Computed values

crystal & space group & case & method & remark & calculated band gap [eV] & measured \\
\hline
rhombohedral MgSnAs$_{2}$ & R3m & under uniaxial strain of -4.5% in the [0001] direction, other dimensions fixed & PBEsol & - & 0.00 & - \\
orthorhombic MgSiN2 & Pna21 & -3% biaxial strain in the (100) plane, other dimensions held & PBEsol & - & 4.56 & unstrained MgSiN2 (Pna21): band gap 5.6 eV (X-ray emission and absorption) \\
ZnGa2Te4 & Ama2 & - & PBE+D3 & - & 0.30 & ZnGa2Te4 (phase not stated): band gap 1.35 eV (298 K, structure uncertain) \\
orthorhombic VPt$_{2}$Si$_{3}$ & Pmc2$_{1}$ & - & LDA & - & 0.00 & - \\
PtPdGeSi & P21/m & on the lattice of PtNiGeSi & PBE & - & 0.00 & - \\
LiBe2SiGe & P4/nmm & -1% biaxial strain in the (001) plane & LDA & - & 0.00 & - \\
hexagonal Ag$_{3}$As & P6$_{3}$cm & biaxially strained by +4.5% in the (0001) plane & LDA & - & 0.00 & - \\
orthorhombic Na$_{5}$MnO$_{4}$ & Pmn2$_{1}$ & (001)-layered antiferromagnetic order & PBE & - & 0.81 & - \\
orthorhombic BAlNSb & Pmm2 & - & LDA & - & 0.00 & - \\
Bi4Se3 & R-3m & - & r²SCAN & doubtful: the gap is so narrow that the bands may be crossed or inverted & 0.11 & - \\
rhombohedral Li$_{2}$NbBiO$_{6}$ & R3 & R3 ordering, 50% unlike pairs & PBE & - & 0.00 & - \\
trigonal ordered Cd$_{0.5}$Zn$_{0.5}$O & P3m1 & biaxially strained by -0.5% in the (0001) plane & PBEsol0 & - & 2.06 & - \\